First-principles data

Crystal, Space group, Case, Theory, Result
Y2CoAl, P4/mmm, "(110) surface, 9.6 Å film", r2SCAN meta-GGA, mean nearest-neighbour (NN) spacing 2.921 Å; slab thickness between the outermost nuclei 7.565 Å; smallest interatomic separation 2.791 Å
CrGaSe3, "Cmc21, no. 36", -, r2SCAN+rVV10, orientationally averaged effective hole mass (harmonic average) 0.571 m_0; maximum spin magnetic moment on a single atom 3.050 Bohr magnetons
MgSc3In(001), "Cmcm, no. 63", 7.0 Å thick layer, GGA-PBEsol, surface energy per unit area 1.2 J m⁻²
Li2UTe3(010), "C2/m, no. 12", 12.7 Å thick layer, PET-OMat-S+D3(BJ) (machine-learned potential), surface energy per unit area 1.0 J m⁻²